Ir7Ge (Fm-3m) was studied in DFT (r2SCAN), where its heat of formation equals 0.0 eV/atom. Within DFT (r2SCAN), Ta6MoW4Ru (Imm2) is found to have a density of 16.85 g/cm3, a mean NN distance of 2.775 Å, a lattice parameter along the a axis of 4.545 Å, a cell length b of 6.429 Å, a cell parameter along the c axis of 13.61 Å and a mean Ru-site bond distance (CN = 8) of 2.778 Å. RePd2Co (I4/mmm) was studied in DFT (r2SCAN), where its lowest zone-center optical phonon frequency (negative if imaginary) equals -50.11 cm^-1. chalcopyrite CuBSe2 (-4.5% (001) biaxial strain) was studied in SOGGA11, where its strong-absorption onset (α = 10 μm⁻¹) equals 2.371 eV, its R(589 nm) equals 36.99 %, its refractive index n (λ = 589 nm) equals 4.099, its k (589 nm) equals 0.136, its refractive index n (λ = 193 nm) equals 2.431 and its k (193 nm) equals 2.147. Within DFT (r2SCAN), CsRbMgCrH6 (P3m1) (spins alternating (10-11) planes) is found to have a cell volume per atom of 17 Å^3/atom. FeGaAl (P42/mmc) was studied in DFT-PBEsol (remark: not the ground state), where its c13 equals 105.6 GPa, its c33 equals 310.0 GPa, its c44 equals 66.66 GPa, its highest spin moment of any atom equals 0.877 μ_B, its Poisson's ratio (Hill) equals 0.269 and its polycrystalline P-wave velocity equals 6.151 km s⁻¹. Within DFT (LDA), butter of arsenic (P21/c) (at 8 GPa) is found to have a hole effective mass m_h* harmonically averaged over directions of 2.137 m_e. Nb3ZnIn2 (P4/mmm) was studied in DFT-PBEsol, where its DOS within ~0.2 eV of E_F equals 0.433 states/eV per atom. ZrPdAuIn (F-43m) (+1% (111) biaxial strain) was studied in hybrid DFT (HSE06), where its DOS within ~0.2 eV of E_F equals 0.325 states/eV per atom and its mean magnitude of the group velocity on the Fermi surface equals 7.733 10⁵ m/s. Ba2TbSbO6 (Fm-3m) was studied in DFT (LDA), where its magnetization M equals 0.6 μ_B/atom. Within r2SCAN+D3(BJ)-ATM, Ag2IrCl6 (R-3) is found to have a cell volume per atom of 23 Å^3/atom. Within DFT (r2SCAN), SrPtH4 (Immm) is found to have a CBM effective mass of 0.30 m_e. Ag2NiAl4 (R-3m) was studied in hybrid DFT (HSE06), where its DOS within ~0.2 eV of E_F equals 0.229 states/eV per atom. antimony sesquioxide (P-421c) was studied in hybrid DFT (HSE06), where its calculated band-gap energy equals 3.3 eV. Experiment gives Sb2O3 (senarmontite, Fd-3m) a band gap of 4.2 eV. Co3Ni3Ge2Si4 (Pm) (at 16 GPa) was studied in DFT-PBEsol, where its calculated band-gap energy equals 0.0 eV. LuCu3P2 (P-3m1) was studied in PET-OMat-S (machine-learned potential), where its cell volume per atom equals 15 Å^3/atom. Within hybrid DFT (HSE06), thoreaulite (Ta2SnO6) (uniaxial strain ∥ [010]: -2%) is found to have a calculated E_g (direct) of 3.093 eV, a strain energy of 2.492 meV/atom and a σ (uniaxial, tension positive) of -3.009 GPa. Within DFT-PBEsol, B2PAs (R3m) (-2.4% (10-10) biaxial strain) is found to have a lowest zone-center optical phonon frequency (negative if imaginary) of 170.4 cm^-1, an orientationally averaged electronic relative permittivity ε_r,∞ of 9.583 and a directionally averaged long-wavelength refractive index of 3.096. Cr2Te2ClI (Pmm2) was studied in TM (remark: doubtful: it includes the strain energy of another functional's geometry), where its heat of formation equals -0.6 eV/atom. Ga6PAs5 (C2) was studied in DFT (r2SCAN), where its calculated E_g (direct) equals 1.175 eV. Within hybrid DFT (HSE06), Mn5Ga2Al (I4/mmm) (remark: not the ground state) is found to have a magnetization M of 2.1 μ_B/atom. Li2CdGeS3Se (Cm) was studied in DFT (r2SCAN), where its heat of formation equals -1.0 eV/atom. beta-tungsten diphosphide (+1.2% [100]/[001] shear strain) was studied in PET-MAD-S 1.6 (machine-learned potential), where its strain energy equals 0.978 meV/atom and its shear stress σ_s equals 1.787 GPa. GaSCl (Amm2) was studied in r2SCAN+D3(BJ), where its cell volume per atom equals 26 Å^3/atom.